First-principles data

At the RPBE//rev-vdW-DF2 level, the reaction Hf(N(CH3)2)4* → Hf(N(CH3)2)3* + N(CH3)2* on Si-terminated HfSi(210) (axes b < c < a) shows an apparent activation energy relative to the gas-phase reactant of 0.45 eV.

At the rev-vdW-DF2 level, MoOCl3(a) → MoOCl2(a) + Cl(a) on the Mo(110) surface with a preadsorbed hydrogen density of 10.7 atoms/nm² (surface cell area 1.12 nm²) (remark: this method missed its lab check on clean surfaces' barriers; the barrier may be too low, as DFT didn't follow the whole path) shows an apparent activation energy relative to the gas-phase reactant of -4.08 eV and a ΔETS relative to the clean surface (gas-phase reference for both) of 1.08 eV.